At the GGA-PBEsol level, the surface step with line direction [0001] on the (10-10) plane of Co (P63/mmc) (unreconstructed, terrace ending in a close pair of planes, one layer high, from the vicinal (2-1-10) surface with terraces 3.7 Å wide, lowest-energy edge termination in PBEsol, whose least coordinated atom is Co with 7 neighbours) (remark: the same calculation in r2SCAN+rVV10 missed its lab check) shows a ledge formation energy per edge repeat unit of 644 meV and a step energy per unit length of 162.5 meV/Å.
According to r²SCAN ΔSCF on r²SCAN+rVV10 geometries, a surface O atom (bonded to 2 Hf, and to Si of the adsorbate; accepting an H bond from O; 0.3 Å below the adsorbate-free surface's top heavy atom) beside intact adsorbed SiF4 on aminated monoclinic HfO2(001), with 3.8 bridging NH2 and 3.8 bridging OH per nm² (coverage 0.95 per nm²) (remark: its lab check passed, but had no case like this; the surface is metastable, as it has a lower form) has an O 1s binding energy (referenced to the vacuum level of the adsorbate-free surface, calibrated to one measured line) of 535.76 eV, an EB(O 1s) − EB(substrate O 1s) of 1.05 eV, an initial-state O 1s chemical shift referenced to the substrate signal of 0.37 eV and a core-hole screening contribution to the O 1s BE shift relative to the substrate signal of 0.68 eV.
At the HSE06 + a hydrogenic model with r²SCAN's band mass level, an Ag interstitial in α-Ga2O3 (R-3c) (remark: a lower state may be missing; less sure for a partly filled d or f shell; the host's gap may be too narrow; this method missed its lab check) shows a (+/0) charge transition level above the VBM of 4.62 eV and a (+/0) charge transition level below the CBM of 0.02 eV.
According to CCSD(T)//ωB97X-D3(BJ), the gas-phase ion-pair formation e⁻ + MgCp(SMe) → MgCp⁺ + SMe⁻ + e⁻ (remark: not checked against measurements) has a thermochemical threshold at 0 K of 8.06 eV.
According to HSE06 on r²SCAN geometries, a Zn atom (bonded to 4 O; 3.71 Å from the defect) at an O vacancy holding two H (charge 0; as two H on metals; the missing O was bonded to 4 Zn; nearest metals Zn at 1.6 Å, Zn at 2.1 Å, Zn at 2.1 Å, Zn at 2.7 Å and Zn at 3.5 Å) in non-crystalline Ga-Zn oxide of metal composition Ga:Zn = 1:5 (remark: such values missed their lab check; a learned potential made the glass; includes a lasting rearrangement of the glass) has a ⁶⁷Zn quadrupolar coupling constant C_Q of 10.2 MHz.
According to r2SCAN meta-GGA, PtAl2 (Fm-3m) (fluorite-type structure, under a constant hydrostatic pressure of 4 GPa, in tension along [100], other stresses relaxed, stress and strain counted from the hydrostatic state) has a true tensile stress σ at ε = 1% of 1.01 GPa, a true tensile stress σ at ε = 2.5% of 2.40 GPa, a true tensile stress σ at ε = 5% of 4.57 GPa and a true tensile stress σ at ε = 7.5% of 6.57 GPa.
At the HSE06 hybrid DFT level, a Co atom occupying a Si lattice site in Si2N2O (Cmc21) (charge 0, spin 5/2, about C1 symmetry, nucleus: N with 2 Si at 1.72 Å and 1 Co at 1.81 Å, 1.81 Å from the atom with the most spin) shows an atomic p spin population ρp (PAW sphere) of 0.298 electrons.
According to r2SCAN meta-GGA, Ge diffusion along the Σ5 (310)[001] symmetric tilt grain boundary in fcc Au (remark: this method missed its lab check) has a change in diffusion activation energy from bulk to boundary (direction of lowest activation energy) of -0.07 eV and a ΔQ + E_seg for the direction of lowest activation energy, with ΔQ = Qgb − Q_bulk of -0.62 eV.
According to r²SCAN+rVV10//rev-vdW-DF2, MoO2Cl2* → MoOCl2* + O* on Mo(321) already carrying 16.2 × 10¹⁴ B adatoms/cm² (1.11 nm² cell) (remark: the same calculation in rev-vdW-DF2 missed its lab check on clean surfaces' barriers; the search may have missed a lower arrangement of the layer) has a saddle-point energy with respect to the gaseous reactant of -2.39 eV and an ETS(covered) − ETS(clean), both relative to the gas phase of 4.18 eV.
At the HSE06 hybrid DFT level, an Al–Ti defect pair (Al(Mg)–Ti(Mg)) in MgO (charge 0, spin 3/2, about C2v symmetry, nucleus: O with 1 Al at 1.91 Å, 4 Mg at 2.02 to 2.33 Å and 1 Ti at 2.23 Å, 2.23 Å from the atom with the most spin, mean of 2 alike) shows a smallest-magnitude principal value of the ¹⁷O hyperfine tensor of -3.05 MHz, an oxygen-17 hyperfine interaction tensor eigenvalue with the middle absolute value of -5.55 MHz, an oxygen-17 hyperfine interaction tensor eigenvalue farthest from zero of -6.47 MHz and a core-polarization contribution to the ¹⁷O isotropic hyperfine coupling constant of 0.67 MHz.
At the HSE06 hybrid DFT level, an Ir atom occupying a Ba lattice site in tetragonal TiBaO3 (with the pure elements as reservoirs) (remark: the perfect host is probably unstable at 0 K; a hybrid suits this metal reservoir poorly; not checked against measurements) shows a midgap formation energy of 7.50 eV, a preferred defect charge q with the electron chemical potential at mid-gap of 1 e, a formation energy (charge +4, Fermi level at VBM) of 2.72 eV, a formation energy (charge +3, Fermi level at VBM) of 3.44 eV, a formation energy (charge +2, Fermi level at VBM) of 4.52 eV and a formation energy (charge +1, Fermi level at VBM) of 5.83 eV.
According to PBEsol on r²SCAN geometries, a primary knock-on tungsten atom in WSe2 (2H polytype, bonded to 6 Se, 150-atom cell at 0 K, at r2SCAN+rVV10's lattice, kicked about 3° off [-1010], 38° from pointing at a bonded neighbour, on a line that passes 1.6 Å from the W atom 2.9 Å ahead, one trajectory after a recoil of 42.8 eV) (remark: not checked against measurements) has an E_stored (relaxed defect configuration) of 8.80 eV.
According to r²SCAN+rVV10, initially bare Ag(100), after adsorbing 6.0 O per nm² (1.33 nm² cell) (remark: this method missed its lab check on level shifts) has a work function of 5.10 eV and a change in work function from the unmodified surface of 0.83 eV.
According to r2SCAN meta-GGA, a B–La defect pair (B(Si)–La(Hf)) in zircon-type HfSiO4 (charge 0) (remark: such values missed their lab check) has an initial-state O 1s core-level binding energy shift relative to the pristine crystal, averaged over 2 atoms at 3.1 Å from the defect center (lower value of 2 inequivalent site types at that distance) of -0.46 eV, an initial-state ΔEB(O 1s) w.r.t. perfect crystal (one atom at r = 3.1 Å from defect center, higher-valued of 2 site types at this r) of 0.02 eV, an initial-state O 1s core-level shift ΔEB with respect to the perfect crystal for the atom at 4.0 Å from the defect centre of -0.44 eV, an initial-state O 1s core-level shift ΔEB with respect to the perfect crystal for the atom at 4.2 Å from the defect centre of -0.32 eV, an initial-state O 1s core-level shift ΔEB with respect to the perfect crystal for the atom at 4.6 Å from the defect centre of 0.43 eV and an initial-state O 1s core-level shift ΔEB with respect to the perfect crystal for the atom at 4.8 Å from the defect centre of -0.02 eV.
At the HSE06 hybrid DFT level, a Ge atom occupying an Y lattice site in C-type Y2O3 (on the Y site with 6 O neighbours at a mean 2.28 Å, net spin 0 μB at charge -1 and 1 μB at charge -2, in a metastable form at charge -1) (remark: such energies were too low in their lab check) shows a vertical optical ionization energy, electron to the conduction band, initial charge state -2 of 2.23 eV.
At the HSE06-D3(BJ)//r²SCAN+rVV10 level, the ligand transfer F* + AlCl(CH3)2 → Cl* + AlF(CH3)2, which hands Cl to a top Sc atom (originally bonded to 5 F; already with 1 Cl in place of as many F) on ScF3(100) at its fivefold site (1.62 nm² cell) (remark: not checked against measurements) shows an adsorption energy before reaction (negative if bound) of -2.21 eV.
At the DD-RSH-CAM level, a Re atom occupying an Al lattice site in Al7ScN8 (Cm) (an ordered alloy, on the 2a site with 4 N neighbours at a mean 1.91 Å) shows a distance between Re and its nearest neighbor N in the -2 charge state of 2.12 Å, a Re off-site displacement, q = -2 of 0.37 Å, a distance between Re and its nearest neighbor N in the -3 charge state of 2.09 Å and a Re off-site displacement, q = -3 of 0.45 Å.
According to RPBE//rev-vdW-DF2, the reaction RuCl(CO)2* → RuCl(CO)* + CO* on Al/Ru-terminated RuAl(110) (remark: this method puts whole depositions too far uphill) has an energy of reaction with all species adsorbed separately of -0.32 eV.
At the r²SCAN+rVV10//rev-vdW-DF2 level, HMe-amd on Co/Si-terminated CoSi2(110) (HMe-amd: N,N'-dimethylacetamidine) (remark: the same calculation in rev-vdW-DF2 missed its lab check on binding energies) shows a harmonic-oscillator adsorption free energy at 10 Pa, 200 °C of -0.57 eV, a harmonic-oscillator adsorption free energy at 10 Pa, 300 °C of -0.25 eV and a harmonic-oscillator adsorption free energy at 10 Pa, 400 °C of 0.06 eV.
At the HSE06 hybrid DFT level, a three-Ga-backed N dangling-bond trap near the Si$_3$N$_4$-on-GaN(1$\bar{1}$00) interface (within GaN, 0.8 Å from interface no. 1) (remark: one site in one model; the carrier is trapped on other atoms nearby; this method failed its lab check on Si and SiC) shows a vertical charge transition level above the GaN VBM (charge +1 → 0) of 1.73 eV, a lattice relaxation energy following the vertical +1 → 0 transition of 0.76 eV and a configuration coordinate displacement ΔQ for the +1/0 transition of 2.1 amu^½ Å.
According to HSE06 ΔSCF on r²SCAN+rVV10 geometries, a Cl atom (bonded to Si, and to Zn of the surface) of intact adsorbed SiMe3Cl on bare zinc-blende ZnS(110) (coverage 0.82 per nm²) (remark: not checked against measurements) has a Cl 2p3/2 core-electron binding energy (CEBE) shift referenced to Cl attached to Si in an isolated Si(CH3)3Cl molecule of -0.07 eV.
At the r²SCAN+rVV10 level, a gain peak (mostly the wag of CH2 bonded to C and Mo) in the infrared difference spectrum (after less before, reacting groups only, field normal to the surface, 20 cm-1 line width) of the step O-MoCl4* + AlEt3 → O-MoEtCl3* + AlEt2Cl (earlier: MoCl5 binds at O-H and loses Cl as HCl) on α-cristobalite SiO2(101) with 4.9 single silanols per nm² (1.6 nm² cell) (remark: not checked against measurements; the product may have lower forms) shows an IR intensity gained per cell (single-line equivalent at equal height) of 1.3 km/mol.
According to r2SCAN meta-GGA, the antipolar Pbca phase of ZrO2 with 12.5% Ti substitution on the cation sublattice (clamped to the polar phase's (001) plane at 0% biaxial strain, in its own lowest orientation, one quasi-random Zr28Ti4O64 cell) (remark: not checked against measurements) has a shortest lattice parameter of the pseudocubic cell of 4.988 Å, a second-longest pseudocubic lattice parameter of 5.030 Å and a long-axis lattice parameter of the pseudocubic cell of 5.295 Å.
At the r2SCAN meta-GGA level, an O atom (bonded to 3 Ga; 3.14 Å from the defect) at an O vacancy (charge 0; the missing O was bonded to 2 Ga and 1 Zn; nearest metals Ga at 1.4 Å, Ga at 1.7 Å, Zn at 2.1 Å, Ga at 3.5 Å and Ga at 3.8 Å) in amorphous Ga-Zn oxide (Ga:Zn = 2:1) (remark: such values missed their lab check; a learned potential made the glass) shows an oxygen-17 quadrupolar coupling C_Q of 4.92 MHz and a ηQ of 0.32.
At the GGA-PBEsol level, the band of the umbrella of CH3 bonded to O (2 modes per cell) at the reacting site after the step N-H* + Si(nPr)(OMe)3 → N-Si(nPr)(OMe)2* + MeOH on β-phase Si3N4 (0001) surface with areal densities of 6.0 NH2/nm² and 6.0 NH/nm² (1.5 nm² cell) (remark: not checked against measurements; the product may have lower forms; rough, from few k-points) shows a sum of the two in-plane components of the infrared intensity per cell of 3.9 km/mol.
According to PBEsol ΔSCF on HSE06 geometries, an O atom (bonded to 3 Hf at 2.04 to 2.18 Å; 2.2 Å from the defect's centre; 2.9 Å into the amorphous HfO2 from the SiO2/HfO2 interface nearest the channel's upper face) at an O vacancy (charge +2; 1.1 Å into the amorphous HfO2 from the SiO2/HfO2 interface nearest the channel's upper face) in a stack of HfO2/SiO2/Si(001) (remark: atoms' shifts narrowly missed their lab check; one small model of the interface; includes a wider rearrangement of the stack; a final state kept from drawing electrons into an empty level; includes this model's interface dipole) has a shift in the oxygen 1s binding energy from its average in the interior of the amorphous SiO2 on the channel's upper face in the structure without the defect of -0.88 eV, an initial-state term of the O 1s binding-energy shift relative to the average line in the amorphous SiO2 on the channel's top face without the defect of 0.33 eV and a final-state part of the O 1s CLS referenced to the defect-free amorphous SiO2 mean line on the channel's upper face of -1.21 eV.
At the dielectric-dependent r²SCAN hybrid on r²SCAN geometries level, helium interstitial at the 30° Shockley partial in Ge (Fd-3m) (Burgers vector 1/6⟨112⟩, line along ⟨110⟩, glide plane (111), core structure: glide set, with its core atoms paired along the line, one defect per 16.1 Å of line) (remark: the same calculation in r2SCAN missed its lab check in Si; an electronic state is unsure) shows an Eb to the dislocation (q = 0, Eb > 0 attractive) of 0.56 eV.
At the r²SCAN ΔSCF on r²SCAN+rVV10 geometries level, a Cl atom (in Cl4Si2; bonded to Si; one of 4 alike) of the adsorbed product of the step O-H* + O-Si(SiCl3)Cl2* → (O)2Si(SiCl3)Cl* + HCl (earlier: Si2Cl6 binds at O-H and loses Cl as HCl; SiCl3 = trichlorosilyl) on OH- and H-passivated Si(100)-2×1 (one of each per dimer, OH lining one side of the row and H the other) (coverage 0.85 per nm²) (remark: not checked against measurements; the surface is metastable, as it has a lower form; the product may have lower forms) shows a Cl 2p3/2 BE shift (reference: Cl attached to Si in Si2Cl6 vapor) of -1.63 eV, a Cl 2p3/2 CLS in the initial-state approximation, relative to Cl bonded to Si in isolated Si2Cl6 molecules of -0.73 eV and a final-state relaxation contribution to the Cl 2p3/2 chemical shift from chlorine bonded to silicon in the free Si2Cl6 molecule of -0.90 eV.
At the r²SCAN+rVV10 on rev-vdW-DF2 geometries level, an ordered monolayer of the amine C4H11N (R-NH2 → RNH2*, R = butyl) on bare (111)-oriented iridium surface (remark: not checked against measurements; a thicker slab probably binds a little more strongly; a small difference, which magnifies errors) shows a ΔE_rxn per additional molecule for a coverage change from 3.93 to 4.49 nm⁻² (exothermic if negative) of -0.9 eV and a ΔE_rxn per additional molecule for a coverage change from 4.49 to 5.24 nm⁻² (exothermic if negative) of -0.7 eV.
At the HSE06 hybrid DFT level, an Al vacancy near the interface of SiO2 on the polar faces of Al0.25Ga0.75N (0.6 Å into the Al0.25Ga0.75N from interface 1, the metal face, (0001), of Al0.25Ga0.75N against SiO2, at a site bonded to 3 N + 1 O) (remark: one site in one model; this method missed its lab check) shows a (-2/-3) charge transition level above the a-SiO2 VBM of 3.79 eV and a (-2/-3) charge transition level below the CBM of amorphous SiO2 of 3.68 eV.
According to RPBE on r²SCAN geometries, Cr on Ru's site in RuSi (Pm-3m) (remark: not checked against measurements; may not be converged with the cell's size) has a dissolution energy of Cr with elemental bulk Cr and Ru as reference states of 0.85 eV.
At the r²SCAN with HSE06 band edges level, a Rh atom occupying an Y lattice site in Al3YN4 (Cm) (an ordered alloy) (remark: such peaks were too low in GaN) shows a photoluminescence peak energy for radiative recombination of a valence-band hole with the defect in charge state 0 of 1.42 eV.